Simulation summary

cuprite (cuprous oxide) (+3% [111] uniaxial strain) was studied in DFT (PBEsol), where its a-axis length equals 4.249 Å, its mass per unit volume equals 6.203 g/cm³, its average distance from each atom to its closest neighbor equals 1.840 Å, its minimum first-shell coordination distance d_min of Cu equals 1.840 Å, its longest Cu bond length in the first coordination shell equals 1.843 Å and its mean transverse normal strain equals -1.519 %. In experiments on unstrained Cu2O (cuprite, Pn-3m), a = 4.27 Å (299 K) and the density is 6.1047 g/cm³ (X-ray).
Within DFT (r2SCAN), monoclinic TiMoSi4 (P2/c) is found to have an a-axis length of 5.923 Å, a b-axis length of 4.663 Å, a c of 5.939 Å, a mass per unit volume of 5.191 g/cm³, an average distance from each atom to its closest neighbor of 2.501 Å and a lattice parameter β (conventional cell) of 92.28 deg.